{"formula": "Mo(CO)2(NO)/Mo(110) adsorption system", "xc": "r²SCAN+rVV10//rev-vdW-DF2", "remark": "the same calculation in rev-vdW-DF2 missed its lab check; some starts fell apart, so it may be short-lived", "ΔE_form, energy zero set by solid Mo and CH4, H2O, NH3 and H2 gases [eV]": 2.76}
{"formula": "CF3C(O)CHC(CF)O/Ru(0001) adsorption system", "xc": "rev-vdW-DF2", "remark": "this method missed its lab check", "ΔE_form (ref. H2O(g), CH4(g), HF(g), H2(g)) [eV]": 7.43}
{"formula": "NH2 on C-precovered Rh(111) (4.0 C/nm²)", "case": "1.01 nm² cell", "xc": "rev-vdW-DF2", "remark": "this method missed its lab check on clean surfaces", "formation energy ΔE_f with respect to gaseous NH3 and H2 [eV]": -0.30, "shift in adsorption energy vs. the clean surface (positive if weaker) [eV]": 0.18}
{"formula": "interstitial H in amorphous InGaZnO4", "case": "mean over sites, Fermi level at the conduction band minimum, against ½H2", "xc": "HISS", "remark": "a learned potential made the glass; not checked against measurements; some of its traps are shallow in r2SCAN, and may ionise in a larger cell", "formation energy in charge state -1 [eV]": 0.45}